* C2CuFe7 (P4/mmm, tetragonal), biaxially strained by -0.5% in the (001) plane: DFT (LDA) unit cell dimension a 5.167 angstrom, lattice parameter c 3.699 angstrom, ρ_calc 8.047 g/cm^3, average distance from each atom to its closest neighbor 1.979 angstrom, shortest Fe nearest-neighbour distance 1.817 angstrom, longest Fe bond length in the first coordination shell 2.600 angstrom
* cubic lanthanum aluminum oxide (Pm-3m, cubic), uniaxially strained by +1.5% along [110]: DFT-HSE06 theoretical bandgap energy 4.6 eV; vs measured: unstrained LaAlO3 (perovskite): band gap 5.6 eV (d-state bandgap)
* CoMgMn3O8 (R-3m, rhombohedral): PBE+U heat of formation -2.0 eV/atom
* AsIn4P3 (Pmm2, orthorhombic): DFT-r2SCAN mean atomic volume 26 A^3/atom
* sinoite (disilicon dinitride oxide), biaxially strained by -2% in the (001) plane: PET-OMat-S (machine-learned potential) E_strained − E_unstrained 9.407 meV per atom, average in-plane stress (tensile positive) -5.791 GPa
* CdHgSSe (R3m, rhombohedral), at p = 2 GPa: Stillinger-Weber (force field) (remark: without LO-TO splitting) maximum zone-center phonon frequency (no LO-TO splitting) 367 cm-1
* Zn2TiMnO6 (P4/mmm): PET-OMat-S (machine-learned potential) (remark: not the ground state) mean atomic volume 11 A^3/atom
* LaRu6Sn4Y (P6/mmm, hexagonal): DFT-PBE (remark: doubtful) magnetization M 0.2 μB per atom
* MgZnSiO4 (Imma): rigid-ion Morse (force field) compression modulus 189 GPa
* AlAs4Ga3 (P3m1, trigonal), uniaxially strained by +0.75% along [0001]: HSEsol theoretical Eg (direct) 1.343 eV; vs measured: Ga0.75Al0.25As (alloy, F-43m): band gap 1.81 eV (film, 300 K, direct, reflectivity)
* AlGaMn2Sn2 (P4mm, tetragonal), FM ordering: DFT-PBE mean atomic volume 18 A^3/atom
* C2SiTa (R3m, rhombohedral), uniaxially strained by -1.6% along [1-100]: DFT-r2SCAN theoretical bandgap energy 0.0 eV
* alpha-titanium: DFT-PBE ρ0λ within the basal plane 12.35 10⁻¹⁶ Ω m², ρ × λ parallel to the c axis 9.782 10⁻¹⁶ Ω m²
* Hg2MgSe4Zn (Pmm2, orthorhombic): MACE-MPA-0 (machine-learned potential) heat of formation -0.6 eV/atom
* HfMgP2 (R-3m, rhombohedral): DFT (LDA) ρ_calc 6.164 g/cm^3, average distance from each atom to its closest neighbor 2.603 angstrom, unit cell dimension a 3.669 angstrom, lattice parameter c 18.35 angstrom, ⟨dNN⟩ (P site, 6-fold coordination) 2.613 angstrom
* GeSi2Sn (Pmm2, orthorhombic), [100]–[001] shear strain: +4.5%: PBE0 theoretical bandgap energy 1.0 eV
* Ge2Ni3PtSi2 (Pm, monoclinic), biaxially strained by -0.5% in the (001) plane: PET-OMat-S (machine-learned potential) mean atomic volume 14 A^3/atom
* Al2AsSb (P3m1): WC heat of formation -0.3 eV/atom
* GdCu (Pm-3m): DFT-r2SCAN ⟨vF⟩ 4.862 10⁵ m/s, maximum local spin moment 6.855 Bohr magnetons
* tin(IV) selenide (SnSe2) (Fd-3m, cubic): DFT (LDA) ρ_calc 6.007 g/cm^3, average distance from each atom to its closest neighbor 2.694 angstrom, unit cell dimension a 10.70 angstrom, ⟨dNN⟩ (Se site, 3-fold coordination) 2.694 angstrom; vs measured: SnSe2 (trigonal, P-3m1): density 6.01 g/cm³
* cubic Cs3Sb (Fm-3m), -2% uniaxial strain along [110]: DFT-PBE ρ_calc 4.285 g/cm^3, average distance from each atom to its closest neighbor 4.015 angstrom, shortest Cs nearest-neighbour distance 4.013 angstrom, longest Cs bond length in the first coordination shell 4.051 angstrom, average lateral strain 0.714 %; vs measured: unstrained Cs3Sb (cubic, Fm-3m): density 4.4 g/cm³
* cristobalite-type BAsO4 (I-4), +0.75% biaxial strain in the (110) plane: DFT-PBEsol strain component in the direction normal to (110) -0.526 %
* CGeSi2 (P-4m2, tetragonal), biaxially strained by +1% in the (001) plane: PET-OMat-S (machine-learned potential) mean atomic volume 15 A^3/atom
* platinum diselenide (PtSe2), sheet: DFT-PBEsol electron affinity (EA) 4.4 eV